Computed values

Q: What does G₀W₀@r2SCAN give for Rb2MgZnF6 (space group P4/mmm) (start: r²SCAN, carriers: holes)?
A: The single-shot GW effective mass of holes in the lightest direction is 0.82 m_e, the G₀W₀ quasiparticle hole mass in the direction of largest mass is 5.79 m_e, the assured m*_DOS,h (G₀W₀) is 2.93 m_e, the p-type Fermi surface complexity factor N_v*K* from G0W0 is 1.9 and the assured N_v*K* for holes from single-shot GW is 1.9.

Task: estimate the G₀W₀@r2SCAN result for tetragonal LuOI (space group P4/nmm, no. 129) (start: r²SCAN, carriers: holes).
Answer: single-shot GW effective mass of holes in the lightest direction 0.62 m_e, G₀W₀ quasiparticle hole mass in the direction of largest mass 1.64 m_e, assured m*_DOS,h (G₀W₀) 0.81 m_e, p-type Fermi surface complexity factor N_v*K* from G0W0 1.3 and assured N_v*K* for holes from single-shot GW 1.1